Computed values

| formula | space group | system | method | remark | result |
|---|---|---|---|---|---|
| single Bi atom on freestanding graphene with a H-terminated four-atom hole (one C and its three neighbours), one H on each of 6 rim atoms | - | - | rev-vdW-DF2 on r²SCAN+rVV10 geometries | not checked against measurements | penetration barrier through the sheet from the most stable site 1.22 eV |
| gaseous TaCl3(NEtMe) | - | name: trichloro(ethylmethylamido)tantalum | G0W0@ωB97X-D3(BJ)//ωB97X-D3(BJ) | not checked against measurements | vertical ionization energy from occupied level 19 (counted from the HOMO, degenerate levels as one) 22.2 eV; vertical ionization energy from occupied level 20 (counted from the HOMO, degenerate levels as one) 24.4 eV; vertical ionization energy from occupied level 21 (counted from the HOMO, degenerate levels as one) 24.8 eV; vertical ionization energy from occupied level 22 (counted from the HOMO, degenerate levels as one) 28.3 eV |
| oxygen vacancy in amorphous In–Ga–Zn–O (In:Ga:Zn = 1:4:1) | - | site-averaged value | DD-PBE0 | a learned potential made the glass; not checked against measurements | minimum one-hop energy barrier for vacancy migration, charge +2 0.69 eV |
| excess bromine atom in a-Ta₃₆Si₁₄N₅₀ | - | in one cell, at the highest saddle of the easiest endless path, with nearby atoms Si 2.23, Si 2.27, Ta 2.72, Ta 2.88, Ta 3.35, Ta 3.38, Ta 3.40 Å away, without zero-point energy | r2SCAN | not checked against measurements; a most stable site has a host atom moved to another place, and a lower one may have been missed; one hop may have a higher saddle; an unconverged hop may be higher; for H in metallic glasses such barriers are mostly above the measured ones; a learned potential made the glass | activation energy for diffusion 4.61 eV |
| non-crystalline GeSe₂ | - | reaction Se-Se + HBr → Se-Br + H-Se of one molecule with one Se-Se bond, minimum from a search over such bonds | rev-vdW-DF2 on r²SCAN+rVV10 geometries | barely checked against measurements; a learned potential made the glass; probably about 0.2 eV too low, to judge by coupled cluster on molecules | transition-state energy relative to the gas-phase molecule and pristine glass 0.55 eV |
| zinc-blende CdTe | F-43m | interstitial Mo | r²SCAN+rVV10 with HSE06 band edges | a lower state may be missing; spin-orbit coupling matters here, and is left out; less sure for a partly filled d or f shell | charge-state transition level (+/2+) referenced to the VBM 0.64 eV; charge-state transition level (+/2+) under the CBM 0.93 eV |
| HfO2 | Pca21 | In on Hf's site, net spin 1 μB at charge 0 and 0 μB at charge -1 | DD-r²SCAN | the same atoms are lower as another defect; such values missed their lab check | vertical emission energy for recombination of a conduction band electron with the defect in charge state 0 4.51 eV; vertical hole photoionization energy of the defect in charge state 0 2.36 eV |
| amorphous multicomponent oxide with In, Ga and Zn cations in a mole ratio of 2:1:2 | - | O atom (bonded to 2 In and 1 Zn; 3.63 Å from the defect) at interstitial H (charge +1; as a hydroxyl; nearest metals Zn at 2.4 Å, Zn at 2.5 Å, Zn at 2.5 Å, In at 2.6 Å and In at 3.0 Å) | r2SCAN | such values missed their lab check; a learned potential made the glass; includes a lasting rearrangement of the glass | ¹⁷O C_Q 5.27 MHz; EFG asymmetry parameter η 0.61 |
| ferroelectric orthorhombic HfO₂ (space group Pca21) with 3.12% of the anion sites occupied by Se | - | zero stress, Hf₃₂O₆₂Se₂ supercell, homogeneous switching with the polar and spacer layers exchanging roles | HSE06 on r²SCAN+rVV10 geometries | not checked against measurements; may be too low, as this method's own top may lie elsewhere | polarization switching barrier 48.7 meV per formula unit |
| diamond cubic Si | Fd-3m | interstitial Co, charge 0, spin 1/2, about D3d symmetry, nucleus: Si with 4 Si at 2.35 to 2.36 Å, 3.55 Å from the atom with the most spin, mean of 6 alike | r²SCAN on HSE06 geometries | not HSE06's ground state; the isotropic part lacks core polarization | ²⁹Si isotropic hf coupling (Axx + Ayy + Azz)/3 -2.39 MHz; anisotropic HF interaction constant b for ²⁹Si (defined by A∥ = a + 2b) -0.90 MHz |
| amorphous SiO2 with 4.1 OH per nm² | - | band of the bend of OH bonded to Si (mixed with the antisymmetric Si-O stretch of OH bonded to Si; the 3rd highest in wavenumber of 3 such; one mode per cell) at the reacting site after the step (O)2Hf(NEtMe)2* + H2O → (O)2Hf(NEtMe)(OH)* + HNEtMe (earlier: Hf(NEtMe)4 binds at O-H and loses NEtMe as HNEtMe, then the grafted group loses NEtMe as HNEtMe to another O-H), 1.5 nm² cell | PBEsol | not checked against measurements; one small patch, and a learned potential made the glass; the product may have lower forms | IR intensity per cell from the dynamic dipole normal to the surface 2.2 km/mol |
| amorphous indium zinc oxide with an atomic In:Zn ratio of 1:2 | - | In atom (bonded to 5 O at 2.07 to 2.20 Å), undefected host, quenched structure no. 5 | LAK on r²SCAN geometries | such values missed their lab check, which had only other elements; a learned potential made the glass; the sign means little, as η is near 1 | C_Q(¹¹⁵In) -181 MHz |
| amorphous gallium zinc oxide with an atomic Ga:Zn ratio of 1:5 | - | O atom (bonded to 4 Zn; 3.94 Å from the defect) at an O vacancy holding one H (charge +1; as H on metal; the missing O was bonded to 1 Ga and 3 Zn; nearest metals Zn at 1.9 Å, Ga at 2.0 Å, Zn at 2.0 Å, Zn at 2.4 Å and Zn at 3.1 Å) | LAK on r²SCAN geometries | such values missed their lab check; a learned potential made the glass | ¹⁷O C_Q 2.13 MHz |
| purple plague | #225 | Au-site In, rich limits from the elemental reference phases or the onset of spontaneous vacancy formation, neglecting secondary compound phases | r2SCAN | not checked against measurements | In impurity formation energy in the Au-rich limit, referenced to bulk In 2.16 eV; In impurity formation energy in the Al-rich limit, referenced to bulk In 0.71 eV |
| Mg-doped polar orthorhombic (Pca2_1) ZrO₂ with Mg on 3.12% of cation sites, compensating vacancies on 1.56% and uncompensated vacancies on 3.12% of the O sites | - | σ = 0, single SQS configuration, Zr₃₁MgO₆₁ | r2SCAN | not checked against measurements | cell parameter a 5.257 angstrom; b 5.070 angstrom; c lattice parameter 5.097 angstrom |
| amorphous multicomponent oxide with In, Ga and Zn cations in a mole ratio of 5:1:3 | - | In atom (bonded to 6 O; 3.98 Å from the defect) at interstitial H (charge -1; as H on metal; nearest metals Zn at 1.7 Å, In at 1.9 Å, In at 2.7 Å, In at 3.3 Å and Ga at 3.3 Å) | HSE06 on r²SCAN geometries | such values missed their lab check, which had only other elements; a learned potential made the glass; usually not the lowest form at this charge | C_Q(¹¹⁵In) 98 MHz |
| the gas-phase dissociative ionization e⁻ + InCl2(NMe2) → InCl2 + NMe2⁺ (rearranged) + 2 e⁻ | - | - | CCSD(T)//ωB97X-D3(BJ) | not checked against measurements | 0 K thermochemical limit for the reaction 8.22 eV |
| single iron adatom at a close-packed step of Pt(100) | - | - | r²SCAN+rVV10 | - | adsorption energy difference between the foot of the step and the terrace (step minus terrace, negative if the step is favored) -0.192 eV |
| amorphous In-Zn oxide (In:Zn = 2:1) | - | In atom (bonded to 4 O; 3.63 Å from the defect) at an O vacancy holding one H (charge -1; as H on metal; the missing O was bonded to 4 In; nearest metals In at 1.7 Å, In at 2.4 Å, In at 2.5 Å, In at 2.5 Å and Zn at 2.8 Å) | r2SCAN | such values missed their lab check, which had only other elements; a learned potential made the glass; it may ionize in a larger cell; metals trap two of the electrons, and in HSE06 such forms are almost never as stable as charge +1; includes a lasting rearrangement of the glass | C_Q(¹¹⁵In) 301 MHz; EFG asymmetry parameter η 0.35 |
| otherwise H-covered 3C-SiC(001)-2×1 | - | reaction SiCl2(g) → SiCl2* (addition to dangling bonds; the Si atom bridges the two sites) at the two atoms of one dimer (bare Si and bare Si), 1.52 nm² cell | r²SCAN+rVV10 | - | product Si-Si bond distance (shorter of the two bonds formed) 2.32 angstrom; product Si-Si bond distance (longer of the two bonds formed) 2.32 angstrom |
| Si-doped polar orthorhombic Hf₀.₂₅Zr₀.₇₅O₂ (Pca2₁) with Si on 6.25% of cation sites | - | σ = 0, single SQS configuration, Zr₂₃Hf₇Si₂O₆₄ | LDA | not checked against measurements; a more distorted form of the stress-free polar phase is lower | theoretical bandgap (counting any defect levels) 3.88 eV |
| WSi2 | I4/mmm | free-standing 1.14 nm thick (110) film, 5 atomic layers, with 5.6 Cl atoms/nm² adsorbed in an ordered layer on the top face, 300 K, current along [1-1-1] | PBEsol + non-self-consistent spin-orbit coupling on rescaled r²SCAN geometries | not checked against measurements | width-normalized ballistic conductance 6.49 G₀/nm; ballistic conductance normalised to cross-sectional area 0.443 ×10¹⁵ S/m²; bulk-normalized ballistic conductance per area 2.71; σ/σ_bulk (same constant τ) 1.23; ballistic conductance normalized to the clean-film value in the same crystallographic direction 1.10 |
| Fe(C₆H₄NS)(C₅H₅) as a crystalline solid | - | molecular solid, orthorhombic Pnma, 4 formula units per unit cell | r²SCAN+rVV10//rev-vdW-DF2 | the same calculation in rev-vdW-DF2 missed its lab check on differences between like compounds; melting and decomposition are ignored | log10 of the 25 °C saturation vapor pressure in Pa -2.8; log10 of the 75 °C saturation vapor pressure in Pa -0.1; log10 of the 125 °C saturation vapor pressure in Pa 1.9; log10 of the 175 °C saturation vapor pressure in Pa 3.4; T_sub(P_vap = 1 Torr) 405 K |
| bare (001)-oriented monoclinic WO₃ surface | - | ordered monolayer of the phosphonic acid C11H23O3P (R-PO(OH)2 → RPO3H* + H*, R = undec-10-enyl, H* on a surface anion), Γ = 1.84 molecules nm⁻², 1/cell | rev-vdW-DF2 | this kind of calculation missed its lab check; such changes were mostly too negative; protons moved, so the layer isn't quite the equation's product | ΔΦ (vacuum level shift, no band bending) -0.99 eV |
| OH-terminated amorphous InGaZnO₄ (6.9 OH nm⁻²) | - | N atom (in C4H13N2OSn; bonded to 2 C and Sn, and to Ga of the surface) of the adsorbed product of the step O-Sn(NMe2)3* + H2O → O-Sn(NMe2)2(OH)* + HNMe2 (earlier: Sn(NMe2)4 binds at O-H and loses NMe2 as HNMe2), surface coverage 0.86 nm⁻² | r²SCAN ΔSCF on r²SCAN+rVV10 geometries | not checked against measurements; one small patch, and a learned potential made the glass; the surface is metastable, as it has a lower form; the product may have lower forms | N 1s binding energy shift with respect to N bound to 2 C and one Sn in gas-phase TDMASn -0.05 eV; ΔBE_initial(N 1s) vs. N bonded to 2 C and Sn in Sn(NMe2)4(g) 0.93 eV; final-state (screening) part of the N 1s shift relative to N bonded to 2 C and Sn in gaseous Sn(NMe2)4 -0.98 eV |
| an extra Ga atom in amorphous Al3O3N | - | charge 0, mean over cells' lowest sites | r2SCAN | a learned potential made the glass; charge or spin leaves the guest in some cells | Bader charge of Ga 0.35 e; N↑ − N↓ 1 μB |
| Ti₂AlN | #194 | one Cl atom captured by the N monovacancy, Cl neighboring 6 Ti, incl. N vacancy formation, μ_Cl from Cl₂(g), μ_N from pure N | r2SCAN | not checked against measurements | energy of solution ΔE_sol (ZPE not included) 4.47 eV; solution energy E_sol including zero-point energy 4.53 eV |
| Ge (Fd-3m) with Se on 1.56% of the Ge sites (6.8×10²⁰ cm⁻³) | - | periodic array of neutral dopants, at the undoped r2SCAN lattice, no spin-orbit coupling, conduction band edge taken at L | HSE06 on r²SCAN geometries | not checked against measurements; its carriers are neither clearly free nor bound | valence-band shift ΔEv relative to the undoped crystal, aligned at the host cores -0.113 eV; Bloch spectral weight of the VB edge 96 %; Se character at the top of the valence band 1.8 % |
| amorphous multicomponent oxide with In, Ga and Zn cations in a mole ratio of 1:3:6 | - | Ga atom (bonded to 4 O; 3.76 Å from the defect) at an O vacancy holding one H (charge -1; as H on metal; the missing O was bonded to 1 Ga and 3 Zn; nearest metals Zn at 1.5 Å, Ga at 1.7 Å, Zn at 2.0 Å, Zn at 2.3 Å and Ga at 3.5 Å) | r2SCAN | not checked against measurements; a learned potential made the glass; metals trap two of the electrons, and in HSE06 such forms are almost never as stable as charge +1; without the cell's charged background, about 0.2 eV higher per unit of positive charge; with the core hole its sign may differ | Ga 1s XPS binding energy shift (initial-state approximation) referenced to the mean of all Ga sites in the defect-free film 0.06 eV; Ga 1s binding energy shift in the initial-state approximation, relative to the same atom without the defect -0.21 eV |
| H₃PO₄-assisted hydrolysis of the Si–O bond in SiF₃-OTi(OH)₃ (titanium silicate cluster model) in aqueous solution | - | 3 additional explicit water molecules, 1 M etchant, associative mechanism | LC-ωPBE-D3(BJ)/SMD//B3LYP-D4 | this method missed its lab check; includes the metal's uptake of water; the metal may hold too few waters; forms with a further bridge, which can be much lower, were left out | relative Gibbs energy of the pre-reactive complex (25 °C, separated reactants as zero) -10.7 kJ/mol; G(TS1) − G(separated reactants) for Si–O formation at 25 °C 17.7 kJ/mol; ΔG of the first intermediate (adduct) vs. separated reactants at 25 °C 2.6 kJ/mol; G(TS2) − G(separated reactants) for H transfer at 25 °C 2.0 kJ/mol; G_rel of intermediate 2 (adduct, 25 °C, reference: reactants at infinite separation) -10.7 kJ/mol; G(TS3, Si-O forming) − G(separated reactants) at 25 °C 20.3 kJ/mol |
| Ti/InP(110) (single adatom, bare surface) | - | - | transition-state theory on r²SCAN+rVV10 | this method missed its lab check on barriers; the adatom is metastable, as it's lower once it enters or rearranges the surface; it lies within the top layers, so is no ordinary adatom; assumes that the spin changes freely along the path | rate constant k_hop(25 °C) per path, easiest direction 0.012 s⁻¹; rate constant k_hop(100 °C) per path, easiest direction 12 s⁻¹; rate constant k_hop(250 °C) per path, easiest direction 31000 s⁻¹; rate constant k_hop(400 °C) per path, easiest direction 2.5e+06 s⁻¹ |
| bare monoclinic ZrO2(-111) | - | O atom (in C2F3O2; bonded to C, and to Zr of the surface; one of 2 alike) of reacted CF3COOH (split into C2F3O2 (on Zr) and H (on O)), coverage 0.75 per nm² | r²SCAN ΔSCF on r²SCAN+rVV10 geometries | its lab check passed, but had no case like this; other products may be lower | BE(O 1s) relative to E_vac of the surface prior to adsorption (single-line experimental calibration) 537.43 eV; XPS chemical shift of O 1s from the substrate component 2.28 eV; ΔBE_initial(O 1s) vs. substrate peak 1.00 eV; final-state contribution to the O 1s core-level shift relative to the substrate peak 1.28 eV |